{"formula": "rearranged fluorinated m-ZrO2(-111) with surface F, after HF adsorption to a coverage of 3.0 nm⁻²", "case": "1.33 nm² slab cell", "xc": "HSE06//r2SCAN+rVV10", "remark": "a rebuilt layer, which a real surface needn't reach", "highest occupied level of the slab's upper half (relative to vacuum) [eV]": -10.25, "lowest unoccupied level of the slab's upper half (relative to vacuum) [eV]": -3.98}
{"formula": "a-Al2O3 slab with 7.2 surface OH per nm²", "case": "reaction O-H* + MoO2Cl2 → O-MoO2Cl* + HCl at a full inhibitor layer of (dimethylamino)trimethylsilane (bound by SiMe3(NMe2) + H* → SiC3H9* + C2H7N; 2.7 per nm²), less one molecule per cell,, in-plane cell area 1.11 nm²", "xc": "HSE06-D3(BJ)//r2SCAN+rVV10", "remark": "not checked against measurements; one patch of a glass that a learned potential made; the slab has a lower form", "transition-state energy (relative to the separated reactants) [eV]": -0.86, "activation barrier (from the adsorbed state) [eV]": 0.73, "reaction energy (from the separated reactants to the adsorbed products) [eV]": -1.25, "reaction energy (from the separated reactants to the separated products) [eV]": -0.95}
{"formula": "3C-SiC", "sg": "F-43m", "case": "N migration by the vacancy mechanism, path: the lowest for long-range travel, on Si's site, paired with a vacancy of Si, charge -1", "xc": "DFT-PBEsol", "remark": "a rival form or path lies close; not checked against measurements", "lowest principal value of the saddle's elastic dipole less the ground state's orientation average (positive if it expands the crystal) [eV]": -9.9, "middle principal value of the saddle's elastic dipole less the ground state's orientation average (positive if it expands the crystal) [eV]": 16.7, "highest principal value of the saddle's elastic dipole less the ground state's orientation average (positive if it expands the crystal) [eV]": 28.9}
{"formula": "gaseous [Ba(NMe2)2]2", "xc": "PBE0-D3(BJ)", "shortest Ba-N distance (centre to ligand) [Å]": 2.439, "longest Ba-N distance (centre to ligand) [Å]": 3.010, "intrinsic atomic orbital charge on the central Ba [e]": 1.88, "Bader charge on the central Ba [e]": 1.53, "distance between the two central atoms [Å]": 3.646}